Simulation summary

* Ag4BC (No. 123): DFT-PBEsol (remark: without LO-TO splitting) maximum zone-center phonon frequency (no LO-TO splitting) 331 cm^-1
* CaSrTe6 (No. 81): DFT-r2SCAN ρ_calc 5.685 g/cc, ⟨d_NN⟩ 2.985 Å, lattice constant a 7.865 Å, c-axis length 4.219 Å, avg. 1NN shell distance (Te site) 2.815 Å